We ran LAK on r2SCAN geometries on an O atom (bonded to 1 In and 2 Ga; 2.89 Å from the defect) at interstitial H (charge -1; as H on metal; nearest metals Ga at 1.6 Å, Ga at 2.0 Å, Ga at 2.8 Å, Zn at 3.3 Å and In at 3.4 Å) in low-density amorphous InGaZnO₄ (4.75 g/cm³) (remark: such values missed their lab check; a learned potential made the glass; usually not the lowest form at this charge) and found that its oxygen-17 quadrupolar coupling C_Q is 4.42 MHz.